DFT results

CsK2AgO2 [I4/mmm]; PET-OMat-S (machine-learned potential); lowest q = 0 optical phonon frequency ν_opt (minus sign if imaginary): 45.29 cm⁻¹
tetragonal AlInZr2 [#123], +1% biaxial strain in the (100) plane; HISS; lowest q = 0 optical phonon frequency ν_opt (minus sign if imaginary): 100.8 cm⁻¹